DFT results

compound; symmetry; method; result
AgCNO; Cmcm; DFT (r2SCAN); optical permittivity ε_opt 4.20
Lu₂ZrH₂O₄; I4/mmm; DFT (r2SCAN); "optical permittivity ε_opt 4.82; frequency of the lowest-lying optic mode at the zone centre 72 cm⁻¹; highest Γ-point phonon frequency including LO–TO splitting 1194 cm⁻¹"
NaCdP; P4/nmm; DFT (r2SCAN); "optical permittivity ε_opt 8.84; frequency of the lowest-lying optic mode at the zone centre 85 cm⁻¹; highest Γ-point phonon frequency including LO–TO splitting 293 cm⁻¹; average frequency ω_avg of the polar lattice vibrations 140 cm⁻¹"
RbLi₂AcF₆; P4/mmm; DFT (r2SCAN); "optical permittivity ε_opt 2.44; frequency of the lowest-lying optic mode at the zone centre 72 cm⁻¹; highest Γ-point phonon frequency including LO–TO splitting 538 cm⁻¹; average frequency ω_avg of the polar lattice vibrations 83 cm⁻¹"